First-principles data

compound; symmetry; case; functional; remark; result
W_5 on TiN(111) whose next N layer is fully replaced by NH; -; lowest form found, unreacted with the surface; r2SCAN+rVV10; "this method missed its lab check; rests on an intact structure that is metastable against reacting with the surface; an idealized termination"; "binding energy per atom against isolated adatoms (positive if bound) 1.03 eV; energy per atom relative to the bulk metal 3.21 eV; binding energy per atom against free atoms (positive if bound) 5.14 eV; energy to split into adsorbed clusters of 3 and 2 atoms 2.19 eV"
Ru5Si3; Pbam; -; r2SCAN+rVV10//rev-vdW-DF2; -; formation energy -0.46 eV per atom
dissociative electron ionisation of an isolated AlHFCl molecule giving neutral AlHF, Cl⁺ and 2 outgoing electrons; -; -; ωB97M-V//ωB97X-D3(BJ); not checked against measurements; thermochemical threshold energy at 0 K 18.14 eV
GeSi3; P-4m2; Ta substitutional on Si, an ordered alloy, on the 2g site with 2 Si + 2 Ge neighbours at a mean 2.38 Å; HSE06 hybrid DFT; "spin-orbit coupling matters here, and is left out; less sure for a partly filled d or f shell; this method missed its lab check"; "transition level above valence band (+1/0) 0.36 eV; transition level below conduction band (+1/0) 0.56 eV; transition level above valence band (0/-1) 0.71 eV; transition level below conduction band (0/-1) 0.22 eV"
wurtzite GaN; -; (0001) film at -2% biaxial strain, single domain; r2SCAN+rVV10; not checked against measurements; piezoelectric constant d33,f of a clamped film (along its normal) 1.31 pm/V
the gas-phase ligand exchange MoF5 + Al(CH3)2Cl → MoClF4 + Al(CH3)2F; -; -; PBE0-D3(BJ)//ωB97X-D3(BJ); not checked against measurements; reaction enthalpy at 298 K -25.6 kJ/mol
zinc-blende BP; F-43m; Al on B's site, neutral, 1e20 defects/cm³; PBEsol (partly with r2SCAN force constants) + T-matrix and Boltzmann transport; the same calculation in r2SCAN missed its lab check; "lattice thermal conductivity at 200 K 378 W/(m K); lattice thermal conductivity at 400 K 163 W/(m K); lattice thermal conductivity at 600 K 112 W/(m K)"
AlSb; F-43m; B on Al's site, neutral; HSE06 hybrid DFT; -; "distance from B to Sb (the 4 nearest Sb) 2.37 Å; stretching force constant between B and Sb (the 4 nearest Sb) 4.3 eV/Å²"
substitutional nitrogen impurity (N_O) in amorphous In-Ga-Zn-O of composition In:Ga:Zn = 3:2:1; -; at an O site originally bonded to Ga at 1.89 Å, Zn at 1.94 Å, In at 2.18 Å, In at 2.49 Å; r2SCAN meta-GGA; "a learned potential made the glass; not checked against measurements, and a related check on crystals missed; one site in one model"; "reaction energy of filling the O vacancy (negative if favourable) (from ½N2, charge 0 when empty and -1 when filled, Fermi level at the conduction band minimum) -0.03 eV; reaction energy of filling the O vacancy (negative if favourable) (from ½N2, charge +2 when empty and -1 when filled, Fermi level at the conduction band minimum) 0.30 eV"
Al8Mo3; C2/m; jump of one host Al atom into a neighboring Al vacancy, 2.71 Å jump with fractional vector 0.26, 0, -0.08, from the 4i Al site whose nearest neighbor is Al at 2.68 Å to an equivalent one, cell with β = 101°; LAK + a wind-force scattering model; "the same calculation in r2SCAN missed its lab check; the scattering model may not suit this case; may be far off, as the crystal has few carriers; its sign is often wrong in transition metals"; electron-wind coefficient K, the wind's effective charge times the resistivity (negative if pushed along the electron flow) (current along the jump) 4127 μΩ cm
pair of neutral Al and Sb atoms in vacuum; -; lowest electronic state found, head-on collision, by centre-of-mass energy; scalar-relativistic MP2; "not checked against measurements; the basis may hold a barely bound electron too tightly"; distance of closest approach (at 3000 eV) 0.3648 Å
decomposition of adsorbed Ru(acac)2 to adsorbed Ru(acac) and adsorbed acetylacetonate on Ru(10-15); -; acac: acetylacetonate; r2SCAN+rVV10//rev-vdW-DF2; this method puts whole depositions too far uphill; reaction energy (each species adsorbed separately) -0.59 eV